r2SCAN+D4 run on LaInO in P4/nmm finished: theoretical VBM–CBM gap = 0.00 eV
PBEsol run on Co2Ag3Al3 in Cm finished: E_form = -0.09 eV per atom
PBEsol run on Co2NiCu3 in P3m1, Ga substituting for Ni (next to 6 Cu and 6 Ni), 25% Ga finished: lattice parameter a = 2.487 Å, length of lattice vector c = 24.73 Å, average distance from the dopant site to its 12 nearest neighbors = 2.557 Å, change in cell volume per atom = 1.808 %
HSE12 run on Cu2O in Pn-3m, Ge substituting for Cu, 6.25% Ge (remark: doubtful) finished: theoretical widest DOS gap near the Fermi level EF = 0.941 eV, total spin moment per cell = 0.500 μ_B, maximum site-projected spin moment = 0.129 μ_B; vs expt.: undoped Cu2O (Pn-3m): band gap 2.0 eV (bulk)
PBEsol run on calcium manganese nitride Ca₂MnN₃ in P1̄, no. 2 finished: DOS within ~0.4 eV of EF = 0.475 states/eV per atom, degree of spin polarisation around EF = 1.37 %, maximum site-projected spin moment = 0.033 μ_B
HSE06 run on YZn₃ intermetallic in Pnma, no. 62, (001) surface plane, 5.0 Å film finished: DOS within ~0.2 eV of EF = 0.726 states/eV per atom
r2SCAN run on Li₃PSO₃ in Cm, no. 8 finished: average volume per atom = 11.8 Å³ per atom
rVV10 run on rhombohedral molybdenum disulfide, Si_Mo center, 1 in 12 (remark: doubtful: the moment doesn't fit the electron count, so bands are partly filled on this k-mesh) finished: theoretical widest DOS gap near the Fermi level EF = 0.724 eV, theoretical gap between the highest occupied and lowest unoccupied levels = 0.000 eV
r2SCAN run on Cs₂NbClI₅ in I4mm, no. 107, V_I⁰ center (site 2 of 2), 36-atom cell finished: DOS within ~0.4 eV of EF = 0.787 states/eV per atom
r2SCAN+D3(BJ) run on TaNbMoS₅Se in P1, no. 1 finished: DOS within ~0.4 eV of EF = 0.580 states/eV per atom, isotropic shear modulus μ (Hill approximation) = 34.34 GPa, VRH Young's modulus = 84.98 GPa, alloy formation enthalpy from the Cm parent compounds Ta₂MoS₅Se and Nb₂MoS₅Se = -0.372 meV atom⁻¹, Hill-averaged Poisson ratio = 0.237
PBEsol run on ordered W₀.₅Mo₀.₅S₁.₅Se₀.₅, S_W⁰ center in a sheet, 36-atom cell, from the pure elements finished: energy of formation = 5.66 eV
r2SCAN run on MgYAl₄ intermetallic in Immm, no. 71 finished: average volume per atom = 19.9 Å³ per atom
HISS run on Cu2ZrS3 in C2/m, (100) surface, 9.1 Å film finished: theoretical minimum direct band gap = 2.413 eV
PBEsol+DMFT run on Ta₆Nb intermetallic in R3̄, no. 148 finished: theoretical VBM–CBM gap = 0.00 eV
vdW-DF3-opt2 run on MgPd₂Cu intermetallic in Fm3̄m, no. 225, (110) surface plane, 10.7 Å film (remark: doubtful: it includes the strain energy of another functional's geometry) finished: γ_surf = 1.53 J/m^2
LDA run on Rh₃Sn intermetallic in P6₃/mmc, no. 194 finished: DOS within ~0.4 eV of EF = 0.923 states/eV per atom
PBEsol run on Ta₅Nb₄Pt intermetallic, film, in (110) orientation,, about 9 Å thick ({110} on the underlying cubic axes), with V for the outermost Nb finished: DOS within ~0.2 eV of EF = 1.236 states/eV per atom
PBEsol run on Cd₅HgS₃Se₃ in Cm, no. 8, In_Cd center (site 1 of 5), 1 in 15 finished: substitution energy E_sub = 0.58 eV
HISS+SOC run on lithium indium fluoride LiInF₃, film, in (001) orientation,, about 13 Å thick (on the ordered crystal's own axes), with Ga for the outermost In (remark: doubtful: this k-mesh is coarse for a metal) finished: electron work function = 5.58 eV
r2SCAN run on Ba₆Mg₇ intermetallic in R3̄m, no. 166, V_Mg⁰ center (6-fold site), 26-atom cell finished: mean outward displacement of first-shell atoms from the defect site = 0.035 Å, maximum host-atom displacement Δr_max = 0.117 Å
PET-OMat-S (machine-learned potential) run on Ba₃Mg₄Zn₄ intermetallic in I4̄2m, no. 121, Sr_Ba center, 1 in 9 finished: substitution energy E_sub = 0.07 eV
HSE06 run on ordered Sn₀.₅Ge₀.₅Te in C2, no. 5, V_Ge⁰ center (site 2 of 3), 36-atom cell finished: theoretical widest DOS gap near the Fermi level EF = 0.574 eV, theoretical gap between the highest occupied and lowest unoccupied levels = 0.000 eV
SCAN+rVV10 run on Ge7Si7C2 in Cm, neutral H interstitial, 32-atom cell, from the pure elements (remark: doubtful: it includes the strain energy of another functional's geometry) finished: energy of formation = 0.19 eV
PBEsol run on ruthenium palladium phosphide RuPdP in F4̄3m, no. 216, (110) surface plane, 7.8 Å film finished: electron work function = 4.80 eV